Computed values

Within harmonic transition-state theory on r2SCAN+rVV10//rev-vdW-DF2, SiHBr<sub>3</sub>* → SiBr<sub>3</sub>* + H* on W(110) (remark: the same calculation in rev-vdW-DF2 missed its lab check on barriers; it probably has a faster way to split; the saddle is mainly another motion than the bond's breaking) is found to have a log10(k<sub>f</sub>/s⁻¹) at 200 °C of 9.7, a log10(k<sub>f</sub>/s⁻¹) at 300 °C of 10.1, a log10(k<sub>f</sub>/s⁻¹) at 400 °C of 10.4, a log10(k<sub>rev</sub>/s⁻¹) at 300 °C, per site at unit coverages of -10.5 and a log10 of the reactive sticking coefficient at 300 °C of 0.0.
CH<sub>3</sub>CH<sub>2</sub>CH<sub>3</sub>* → CH<sub>3</sub>CH<sub>2</sub>CH<sub>2</sub>* + H* on Ru(0001) was studied in harmonic transition-state theory on RPBE//rev-vdW-DF2 (remark: the reactant is unbound in this method, so this means little), where its log10(k<sub>f</sub>/s⁻¹) at 200 °C equals 3.5, its log10(k<sub>f</sub>/s⁻¹) at 300 °C equals 5.0 and its log10(k<sub>f</sub>/s⁻¹) at 400 °C equals 6.1.
the reaction SiN(C(CH3)(NCH3))(CH3)* → Me-amd* + Si* on Co/Si-terminated CoSi(100) (Me-amd: N,N'-dimethylacetamidinate) was studied in harmonic transition-state theory on r2SCAN+rVV10//rev-vdW-DF2 (remark: the same calculation in rev-vdW-DF2 missed its lab check on barriers; no saddle, as the path falls straight to the products; the slab's lower magnetic state isn't used), where its log10(k<sub>f</sub>/s⁻¹) at 200 °C equals 12.2, its log10(k<sub>f</sub>/s⁻¹) at 300 °C equals 12.4, its log10(k<sub>f</sub>/s⁻¹) at 400 °C equals 12.5 and its log10(k<sub>rev</sub>/s⁻¹) at 300 °C, per site at unit coverages equals 6.5.
Within harmonic transition-state theory on optB88-vdW//rev-vdW-DF2, Mo(NH<sub>3</sub>)Cl<sub>4</sub>* dissociation to Mo(NH<sub>2</sub>)Cl<sub>4</sub>* and H* on the Mo/N termination of β-Mo<sub>2</sub>N(001) (remark: the same calculation in rev-vdW-DF2 missed its lab check on barriers) is found to have a log10(k<sub>f</sub>/s⁻¹) at 200 °C of -0.1, a log10(k<sub>f</sub>/s⁻¹) at 300 °C of 2.0, a log10(k<sub>f</sub>/s⁻¹) at 400 °C of 3.5 and a log10(k<sub>rev</sub>/s⁻¹) at 300 °C, per site at unit coverages of 0.2.
the elementary step CH<sub>3</sub>N(CH<sub>3</sub>)CH<sub>2</sub>CHN(CH<sub>2</sub>)CH<sub>3</sub>* → CH<sub>3</sub>N(CH<sub>3</sub>)CH<sub>2</sub>CN(CH<sub>2</sub>)CH<sub>3</sub>* + H* at the Al/Co-terminated (110) surface of CoAl was studied in harmonic transition-state theory on r2SCAN+rVV10//rev-vdW-DF2 (remark: the same calculation in rev-vdW-DF2 missed its lab check on barriers; the slab's lower magnetic state isn't used), where its log10(k<sub>f</sub>/s⁻¹) at 200 °C equals 10.2, its log10(k<sub>f</sub>/s⁻¹) at 300 °C equals 10.8, its log10(k<sub>f</sub>/s⁻¹) at 400 °C equals 11.2 and its log10(k<sub>rev</sub>/s⁻¹) at 300 °C, per site at unit coverages equals 4.3.
Within harmonic transition-state theory on RPBE//rev-vdW-DF2, the reaction AlCpCl* → AlCl* + (Cp)* on Al/Sc-terminated Al3Sc(111) is found to have a log10(k<sub>f</sub>/s⁻¹) at 200 °C of 8.8, a log10(k<sub>f</sub>/s⁻¹) at 300 °C of 9.4, a log10(k<sub>f</sub>/s⁻¹) at 400 °C of 9.8 and a log10(k<sub>rev</sub>/s⁻¹) at 300 °C, per site at unit coverages of 3.6.
the reaction Al(CH3CH(CH3)O)Cl2* → AlCl2* + CH3CH(CH3)O* on Al-terminated Al3Ti(110) was studied in harmonic transition-state theory on RPBE//rev-vdW-DF2, where its log10(k<sub>f</sub>/s⁻¹) at 200 °C equals 3.7, its log10(k<sub>f</sub>/s⁻¹) at 300 °C equals 5.3, its log10(k<sub>f</sub>/s⁻¹) at 400 °C equals 6.4, its log10(k<sub>rev</sub>/s⁻¹) at 300 °C, per site at unit coverages equals 8.1 and its log10 of the reactive sticking coefficient at 300 °C equals -0.7.
Within harmonic transition-state theory on rev-vdW-DF2, the reaction Al(CH3)2* + MoO2I2* → Al(CH3)2I* + MoO2I* on Mo(321) (remark: this method missed its lab check on barriers; the barrier may be too low, as DFT didn't follow the whole path; only an estimate, as no saddle converged) is found to have a log10 of the forward rate constant in s⁻¹ at 200 °C, per site at unit coverages of 6.8, a log10 of the forward rate constant in s⁻¹ at 300 °C, per site at unit coverages of 7.7 and a log10 of the forward rate constant in s⁻¹ at 400 °C, per site at unit coverages of 8.4.
CH<sub>2</sub>N(ads) → HCN(ads) + H(ads) on Si-terminated NiSi<sub>2</sub>(111) was studied in harmonic transition-state theory on RPBE//rev-vdW-DF2 (remark: the barrier may be too low, as DFT didn't follow the whole path), where its log10(k<sub>f</sub>/s⁻¹) at 200 °C equals 0.3, its log10(k<sub>f</sub>/s⁻¹) at 300 °C equals 2.6, its log10(k<sub>f</sub>/s⁻¹) at 400 °C equals 4.2 and its log10(k<sub>rev</sub>/s⁻¹) at 300 °C, per site at unit coverages equals 7.9.
Rh(CH<sub>2</sub>CHCH<sub>2</sub>)<sub>3</sub>* dissociation to Rh(CH<sub>2</sub>CHCH<sub>2</sub>)<sub>2</sub>(CH<sub>2</sub>CHCH)* + H* on CH<sub>2</sub>CHCH<sub>2</sub>/Rh(111) with 3.2 CH<sub>2</sub>CHCH<sub>2</sub> species/nm² (1.57 nm² cell) was studied in harmonic transition-state theory on r2SCAN+rVV10//rev-vdW-DF2 (remark: the same calculation in rev-vdW-DF2 missed its lab check on clean surfaces' barriers; the slab's lower magnetic state isn't used; may be too fast, as any rise to the separated fragments isn't counted), where its log10(k<sub>f</sub>/s⁻¹) at 200 °C equals 7.5, its log10(k<sub>f</sub>/s⁻¹) at 300 °C equals 8.4, its log10(k<sub>f</sub>/s⁻¹) at 400 °C equals 9.1 and its common logarithm of the reaction probability per surface collision from the gas phase at 300 °C, layer blocking not included equals -4.8.
Within harmonic transition-state theory on r2SCAN+rVV10//rev-vdW-DF2, Cl atom transfer from adsorbed SiBrCl to the Si-terminated C54-TiSi<sub>2</sub>(111) surface, leaving SiBr* (remark: the same calculation in rev-vdW-DF2 missed its lab check on barriers; the saddle has no imaginary mode on a rigid slab; the surface itself rearranges) is found to have a log10(k<sub>f</sub>/s⁻¹) at 200 °C of 5.8, a log10(k<sub>f</sub>/s⁻¹) at 300 °C of 7.0, a log10(k<sub>f</sub>/s⁻¹) at 400 °C of 7.8 and a log10(k<sub>rev</sub>/s⁻¹) at 300 °C, per site at unit coverages of 8.3.
Within harmonic transition-state theory on optB88-vdW//rev-vdW-DF2, the reaction Al(dmap)(CH3)* → Al(CH3)* + dmap* on Al/Ni-terminated NiAl(110) (dmap: 1-dimethylamino-2-propoxide) (remark: the same calculation in rev-vdW-DF2 missed its lab check on barriers; no saddle was found on the path) is found to have a log10(k<sub>f</sub>/s⁻¹) at 200 °C of 4.9, a log10(k<sub>f</sub>/s⁻¹) at 300 °C of 6.6, a log10(k<sub>f</sub>/s⁻¹) at 400 °C of 7.8 and a log10(k<sub>rev</sub>/s⁻¹) at 300 °C, per site at unit coverages of 12.2.
the reaction Nb(N(CH3)2)2* + H* → Nb(N(CH3)2)* + HN(CH3)2* on Si-terminated NbSi2(10-12) was studied in harmonic transition-state theory on r2SCAN+rVV10//rev-vdW-DF2 (remark: the same calculation in rev-vdW-DF2 missed its lab check on barriers), where its log10 of the forward rate constant in s⁻¹ at 200 °C, per site at unit coverages equals 0.2, its log10 of the forward rate constant in s⁻¹ at 300 °C, per site at unit coverages equals 2.8, its log10 of the forward rate constant in s⁻¹ at 400 °C, per site at unit coverages equals 4.7 and its log10(k<sub>rev</sub>/s⁻¹) at 300 °C, per site at unit coverages equals 5.8.
the reaction cyclo[CH(SiCl<sub>2</sub>)CHCHCHCH]* → (Cp)* + SiCl<sub>2</sub>* on Si-terminated CoSi<sub>2</sub>(111) was studied in harmonic transition-state theory on optB88-vdW//rev-vdW-DF2 (remark: the same calculation in rev-vdW-DF2 missed its lab check on barriers), where its log10(k<sub>f</sub>/s⁻¹) at 200 °C equals 8.5, its log10(k<sub>f</sub>/s⁻¹) at 300 °C equals 9.4, its log10(k<sub>f</sub>/s⁻¹) at 400 °C equals 10.1 and its log10(k<sub>rev</sub>/s⁻¹) at 300 °C, per site at unit coverages equals 8.8.
the reaction RuCl(CO)* → RuCl* + CO* on Al-terminated RuAl(100) precovered with 5.6 I per nm² (1.07 nm² cell) was studied in harmonic transition-state theory on rev-vdW-DF2 (remark: this method missed its lab check on clean surfaces' barriers; the barrier may be too high, as the path starts above the reactants' lowest state; the saddle has no imaginary mode on a rigid slab; the surface itself rearranges), where its log10(k<sub>f</sub>/s⁻¹) at 200 °C equals -5.1, its log10(k<sub>f</sub>/s⁻¹) at 300 °C equals -1.9 and its log10(k<sub>f</sub>/s⁻¹) at 400 °C equals 0.3.
on Ni(111), the step Ni(cyclo-CCHCHCHCH)(a) → Ni(a) + cyclo-CCHCHCHCH(a) was studied in harmonic transition-state theory on optB88-vdW//rev-vdW-DF2 (remark: the same calculation in rev-vdW-DF2 missed its lab check on barriers; the saddle has no imaginary mode on a rigid slab), where its log10(k<sub>f</sub>/s⁻¹) at 200 °C equals 4.4, its log10(k<sub>f</sub>/s⁻¹) at 300 °C equals 5.9, its log10(k<sub>f</sub>/s⁻¹) at 400 °C equals 6.9 and its log10(k<sub>rev</sub>/s⁻¹) at 300 °C, per site at unit coverages equals 12.2.
CH<sub>2</sub>NCH* → CH<sub>2</sub>NC* + H* on Cu(111) was studied in harmonic transition-state theory on rev-vdW-DF2 (remark: this method missed its lab check on barriers), where its log10(k<sub>f</sub>/s⁻¹) at 200 °C equals 6.7, its log10(k<sub>f</sub>/s⁻¹) at 300 °C equals 8.1, its log10(k<sub>f</sub>/s⁻¹) at 400 °C equals 9.0 and its log10(k<sub>rev</sub>/s⁻¹) at 300 °C, per site at unit coverages equals 6.4.
Within harmonic transition-state theory on RPBE//rev-vdW-DF2, the reaction CH4* → CH3* + H* on Ni-terminated δ-Ni2Si(100) (axes b < a < c) is found to have a log10(k<sub>f</sub>/s⁻¹) at 200 °C of 3.6, a log10(k<sub>f</sub>/s⁻¹) at 300 °C of 5.0, a log10(k<sub>f</sub>/s⁻¹) at 400 °C of 6.1, a log10(k<sub>rev</sub>/s⁻¹) at 300 °C, per site at unit coverages of 10.2 and a log10 of the reactive sticking coefficient at 300 °C of -9.5.
the reaction Ta(N(CH3)2)3(NH)* → Ta(HN(CH3)2)(N(CH3)2)2N* on N-terminated ε-TaN(10-11) was studied in harmonic transition-state theory on rev-vdW-DF2 (remark: this method missed its lab check on barriers), where its log10(k<sub>f</sub>/s⁻¹) at 200 °C equals -0.2, its log10(k<sub>f</sub>/s⁻¹) at 300 °C equals 2.2, its log10(k<sub>f</sub>/s⁻¹) at 400 °C equals 3.8 and its decadic logarithm of the backward rate coefficient in s⁻¹ at 300 °C equals 4.8.
the reaction SiClOH* → SiOH* + Cl* on Si-terminated hexagonal MoSi2(10-11) was studied in harmonic transition-state theory on optB88-vdW//rev-vdW-DF2 (remark: the same calculation in rev-vdW-DF2 missed its lab check on barriers), where its log10(k<sub>f</sub>/s⁻¹) at 200 °C equals 9.6, its log10(k<sub>f</sub>/s⁻¹) at 300 °C equals 10.4, its log10(k<sub>f</sub>/s⁻¹) at 400 °C equals 10.9 and its log10(k<sub>rev</sub>/s⁻¹) at 300 °C, per site at unit coverages equals 7.2.
Within harmonic transition-state theory on rev-vdW-DF2, the elementary step AlClF* → AlF* + Cl* at the Al/Ir-terminated (110) surface of IrAl (remark: this method missed its lab check on barriers) is found to have a log10(k<sub>f</sub>/s⁻¹) at 200 °C of 8.4, a log10(k<sub>f</sub>/s⁻¹) at 300 °C of 9.2, a log10(k<sub>f</sub>/s⁻¹) at 400 °C of 9.8 and a log10(k<sub>rev</sub>/s⁻¹) at 300 °C, per site at unit coverages of 11.0.
scission of chemisorbed CH<sub>3</sub>NH<sub>2</sub> into adsorbed CH<sub>2</sub>NH<sub>2</sub> and adsorbed H on CsCl-type RuSi(110) with Ru/Si termination was studied in harmonic transition-state theory on rev-vdW-DF2 (remark: this method missed its lab check on barriers), where its log10(k<sub>f</sub>/s⁻¹) at 200 °C equals 0.7, its log10(k<sub>f</sub>/s⁻¹) at 300 °C equals 2.8, its log10(k<sub>f</sub>/s⁻¹) at 400 °C equals 4.2, its log10(k<sub>rev</sub>/s⁻¹) at 300 °C, per site at unit coverages equals 6.7 and its log10 of the reactive sticking coefficient at 300 °C equals -4.5.
Within harmonic transition-state theory on optB88-vdW//rev-vdW-DF2, the reaction Ti(CH3)I3* + H* → TiI3* + CH4* on Al-terminated γ-TiAl(110) (remark: the same calculation in rev-vdW-DF2 missed its lab check on barriers) is found to have a log10 of the forward rate constant in s⁻¹ at 200 °C, per site at unit coverages of -3.1, a log10 of the forward rate constant in s⁻¹ at 300 °C, per site at unit coverages of -0.2, a log10 of the forward rate constant in s⁻¹ at 400 °C, per site at unit coverages of 1.8 and a log10(k<sub>rev</sub>/s⁻¹) at 300 °C, per site at unit coverages of -2.8.
the surface reaction HCN(a) → CH(a) + N(a) on Ir(111) at a pre-existing CH coverage of 5.8 nm⁻² (1.03 nm² cell) was studied in harmonic transition-state theory on r2SCAN+rVV10//rev-vdW-DF2 (remark: the same calculation in rev-vdW-DF2 missed its lab check on clean surfaces' barriers), where its log10(k<sub>f</sub>/s⁻¹) at 200 °C equals -0.6, its log10(k<sub>f</sub>/s⁻¹) at 300 °C equals 1.7, its log10(k<sub>f</sub>/s⁻¹) at 400 °C equals 3.3, its log10(k<sub>rev</sub>/s⁻¹) at 300 °C, per site at unit coverages equals -3.1 and its common logarithm of the reaction probability per surface collision from the gas phase at 300 °C, layer blocking not included equals -5.5.